Calculated properties

B2GP-PLYP-D3(BJ)//ωB97X-D3(BJ) run on the gas-phase dissociative electron attachment e⁻ + CrI2 → CrI⁻ + I (remark: not checked against measurements; a ground state's spin is unsure) finished: 0 K thermochemical threshold energy = 1.10 eV
PBE0-D3(BJ)//ωB97X-D3(BJ) run on GaO + I⁺ + 2e⁻ channel in the electron ionization of gas-phase GaOI (remark: not checked against measurements) finished: 0 K thermochemical threshold energy = 12.89 eV
PBE0-D3(BJ)//ωB97X-D3(BJ) run on gas-phase dissociative electron attachment e⁻ + HfCl2(NEt2) → HfCl2⁻ + NEt2 (remark: not checked against measurements) finished: 0 K thermochemical threshold energy = 2.80 eV
CCSD(T)//ωB97X-D3(BJ) run on electron-induced dipolar dissociation (DD) of an isolated SiS molecule into Si⁺ and S⁻ (remark: not checked against measurements) finished: 0 K thermochemical threshold energy = 12.30 eV
ωB97M-V//ωB97X-D3(BJ) run on the gas-phase dissociative electron attachment e⁻ + Ti(OtBu) → Ti⁻ + OtBu (remark: not checked against measurements; unsure, as CCSD(T) disagrees; a ground state's spin is unsure) finished: 0 K thermochemical threshold energy = 3.93 eV
CCSD(T)//ωB97X-D3(BJ) run on gas-phase DEA reaction SnH3(OH) + e⁻ → SnH2(OH)⁻ + H (remark: not checked against measurements) finished: 0 K thermochemical threshold energy = 1.07 eV
PBE0-D3(BJ)//ωB97X-D3(BJ) run on the gas-phase dissociative electron attachment e⁻ + ZnH(OiPr) → ZnH + OiPr⁻ (remark: not checked against measurements) finished: 0 K thermochemical threshold energy = 1.96 eV
PBE0-D3(BJ)//ωB97X-D3(BJ) run on electron-induced dipolar dissociation of gaseous SiH3(OAc) into H⁻ and SiH2(OAc)⁺ (remark: not checked against measurements) finished: 0 K thermochemical threshold energy = 9.24 eV
CCSD(T)//ωB97X-D3(BJ) run on the gas-phase dissociative ionization e⁻ + SeH(tBu) → Se(tBu)⁺ + H + 2 e⁻ (remark: not checked against measurements) finished: 0 K thermochemical threshold energy = 11.66 eV
CCSD(T)//ωB97X-D3(BJ) run on the gas-phase dissociative electron attachment e⁻ + Ta(OH) → Ta⁻ + OH (remark: not checked against measurements; spin-contaminated; an atom's spin-orbit lowering may be too small) finished: 0 K thermochemical threshold energy = 4.81 eV
PBE0-D3(BJ)//ωB97X-D3(BJ) run on the gas-phase dissociative electron attachment e⁻ + AlCl2(hfac) → AlCl(hfac)⁻ + Cl, hfac: hexafluoroacetylacetonato (remark: not checked against measurements; a ground state's spin is unsure) finished: 0 K thermochemical threshold energy = 2.49 eV
ωB97M-V//ωB97X-D3(BJ) run on the gas-phase dissociative electron attachment e⁻ + CF3NO → CF3N + O⁻, parent molecule: trifluoronitrosomethane (remark: not checked against measurements) finished: 0 K thermochemical threshold energy = 3.58 eV
B2GP-PLYP-D3(BJ)//ωB97X-D3(BJ) run on Zn(NH2) + Cl⁺ + 2e⁻ channel in the electron ionization of gas-phase ZnCl(NH2) (remark: not checked against measurements) finished: 0 K thermochemical threshold energy = 17.41 eV
PBE0-D3(BJ)//ωB97X-D3(BJ) run on MoF3Cl2 + F⁺ + 2e⁻ channel in the electron ionization of gas-phase MoF4Cl2 (remark: not checked against measurements) finished: 0 K thermochemical threshold energy = 20.56 eV
CCSD(T)//ωB97X-D3(BJ) run on gas-phase dissociative ionization e⁻ + SiH2(SiMe3) → SiH2⁺ + SiMe3 + 2 e⁻ (remark: not checked against measurements) finished: 0 K thermochemical threshold energy = 11.64 eV
PBE0-D3(BJ)//ωB97X-D3(BJ) run on gas-phase dissociative electron attachment e⁻ + AlMe2(NEtMe) → AlMe(NEtMe) + CH3⁻ (remark: not checked against measurements) finished: 0 K thermochemical threshold energy = 3.49 eV